Computed values

formula; symmetry; case; method; remark; result
hexagonal beryllium nitride(10-10); P63/mmc; 4.9-Å-thick slab; DFT-LDA; doubtful: it includes the strain energy of another functional's geometry; specific surface energy 2.3 J/m^2
monoclinic MnSb4Se7; C2/m; -; PBEsol+DMFT; not the ground state; "largest persistent d-electron local moment in the paramagnet 4.761 μB; max. d-shell μ_inst 4.788 μB"
orthorhombic Ag3PSe4(100); Pmn21; 3.9-Å-thick slab; r2SCAN meta-GGA; -; specific surface energy 0.4 J/m^2
Li2NiO2; -; (0001)-oriented slab, t ≈ 10 Å, outermost Li atoms replaced with Ag; PBEsol+DMFT; -; "largest persistent d-electron local moment in the paramagnet 1.814 μB; max. d-shell μ_inst 1.869 μB; mass enhancement factor 1.714"
rhombohedral BaPt3(10-10); R-3m; 6.6-Å-thick slab; HSE06 hybrid DFT; -; work function 3.6 eV
tetragonal Sc6CuAuAl4; I4/mmm; -; DFT (PBEsol); doubtful: the cell and its end members may not have kept one structure; energy relative to the composition-weighted average of Sc3CuAl2 and Sc3AuAl2 in their P4/mmm forms 2.809 meV atom⁻¹
NaAgF2; P63/mmc; Cd substituting for Na, 1 in 8; DFT (PBEsol); -; "calculated maximum gap around the Fermi energy 1.032 eV; calculated gap between the highest occupied and lowest unoccupied levels 0.000 eV"
Hf3Cu2Zn3; P-62m; Fe substituting for Cu, 1 in 6; OFR2; doubtful: it includes the strain energy of another functional's geometry; substitution energy E_sub -0.6 eV
ScZr3Sn2; P-4m2; neutral C interstitial, 24-atom cell; r2SCAN meta-GGA; -; maximum host-atom displacement 0.063 Å
monoclinic Ir2PtGe4(001); C2/m; 16.9-Å-thick slab; SOGGA; -; calculated bandgap energy 0.0 eV
2H-MoTe2; P63/mmc; Hf substituting for Mo, 1 in 8; r2SCAN meta-GGA; doubtful: it includes the strain energy of another functional's geometry; substitution energy E_sub -0.7 eV
orthorhombic KBa4Bi3O; Fmmm; Eu atom occupying a Ba lattice site, 1 of 16 replaced; HSE06 hybrid DFT; -; substitution energy E_sub 0.1 eV
orthorhombic Fe7CoB4; Amm2; neutral Co-on-Fe antisite defect (site 5 of 5), 36-site supercell; r2SCAN meta-GGA; -; "average outward movement of the atoms coordinating the defect site -0.009 Å; maximum host-atom displacement 0.035 Å"
hexagonal Mn3Cu4Ge2(10-10); P-62m; 17.9-Å-thick slab; r2SCAN meta-GGA; -; "density of states N(E) averaged over approximately E_F ± 0.2 eV 0.354 states/eV per atom; spin polarization around the Fermi energy -7.60 %; highest spin moment of any atom 4.053 μB"
MgCdTeSe; Cc; -; r2SCAN meta-GGA; -; E_form -1.0 eV/atom
rhombohedral CsGdS2; R-3m; Rb atom occupying a Cs lattice site, 1 of 7 replaced; DFT (PBEsol); -; substitution energy E_sub 0.0 eV
rhombohedral Co3Zn2Ge2(0001); R-3m; 6.4-Å-thick slab; HSE06 hybrid DFT; -; calculated bandgap energy 0.0 eV
La2AuAl7; P4mm; Pb substituting for Al (site 2 of 5), 1 in 28; PET-OMAD-S (machine-learned potential); -; substitution energy E_sub 0.7 eV
Eu5Pd2; C2/c; (100) surface, 8.2 Å film; DFT (PBEsol); -; "density of states N(E) averaged over approximately E_F ± 0.2 eV 2.047 states/eV per atom; spin polarization around the Fermi energy 79.02 %; highest spin moment of any atom 6.937 μB"
trigonal NbWTe4; P-3m1; neutral vacant Te site (site 4 of 4), 48-site supercell; DFT-LDA; doubtful: the cells may differ in a second way, such as a distortion that only some of them made, so their differences needn't come from the stated change; density of states N(E) averaged over approximately E_F ± 0.4 eV 0.372 states/eV per atom
Sc3GaN; Pm-3m; neutral Ga-on-N antisite, 35-atom cell; r2SCAN meta-GGA; -; density of states N(E) averaged over approximately E_F ± 0.4 eV 0.379 states/eV per atom
MnO2; Fd-3m; -; PBEsol+DMFT; not the ground state; "largest persistent d-electron local moment in the paramagnet 2.939 μB; max. d-shell μ_inst 3.145 μB"
monoclinic TiCu2Al; P2/m; neutral Al-on-Cu antisite defect (next to 4 Al, 6 Cu and 2 Ti), 36-site supercell; HSE06 hybrid DFT; -; density of states N(E) averaged over approximately E_F ± 0.4 eV 0.560 states/eV per atom
trigonal Pt2PdSe6; P-31m; two-dimensional structure, layer number N = 1; MS0; doubtful: it includes the strain energy of another functional's geometry; E_form -0.4 eV/atom
SrPt5; P6/mmm; Co substituting for Pt (6-fold site), 1 in 30; r2SCAN+rVV10; doubtful; total spin magnetic moment of the cell 2.054 μB
tetragonal Na2CdTiO4; I-4; Pb atom occupying a Na lattice site (site 2 of 2), with 10% lead; DD-r2SCANH; -; "calculated maximum gap around the Fermi energy 3.163 eV; calculated gap between the highest occupied and lowest unoccupied levels 2.190 eV; total spin magnetic moment of the cell 1 μB; highest spin moment of any atom 0.166 μB"
orthorhombic MgSc6Cu5(010); Cmmm; 6.9-Å-thick slab; BEEF-vdW; doubtful: it includes the strain energy of another functional's geometry; specific surface energy 1.3 J/m^2
Co4PtNi8; C2/m; (100) surface, 7.8 Å film; SevenNet-0 (machine-learned potential); -; specific surface energy 2.4 J/m^2
monoclinic Mg3CdZn2S6; Cm; neutral Cd-on-Zn antisite defect (site 2 of 2), relative to the pure elements, supercell of 36 atoms; DFT-LDA; doubtful: it includes the strain energy of another functional's geometry; formation enthalpy 0.2 eV
trigonal BaTlAs; P3m1; Zn atom occupying a Tl lattice site, 1 of 9 replaced; r2SCAN meta-GGA; -; substitution energy E_sub 0.7 eV
hexagonal YRu6As4; P-6m2; neutral vacant Ru site (12-fold site), 33-site supercell; DFT (PBEsol); -; density of states N(E) averaged over approximately E_F ± 0.4 eV 0.597 states/eV per atom
cubic ZrCu2Zn(110); Fm-3m; 8.7-Å-thick slab; MS1; -; density of states N(E) averaged over approximately E_F ± 0.2 eV 0.414 states/eV per atom